Within DFT (r2SCAN), Ni on Si's site in 4H-SiC in P63mc (4H polytype, hexagonal (h) Si site, charge -2, 2 unpaired electrons) is found to have a smallest eigenvalue of the on-site force-constant matrix of Ni of 12.3 eV/Å², an on-site IFC of Ni (intermediate axis) of 12.9 eV/Å² and a largest eigenvalue of the on-site force-constant matrix of Ni of 12.9 eV/Å².
Within hybrid DFT (HSE06), interstitial Ni in bixbyite In2O3 in Ia-3 (charge +4) is found to have a smallest eigenvalue of the on-site force-constant matrix of Ni of 34.2 eV/Å², an on-site IFC of Ni (intermediate axis) of 36.8 eV/Å² and a largest eigenvalue of the on-site force-constant matrix of Ni of 36.8 eV/Å².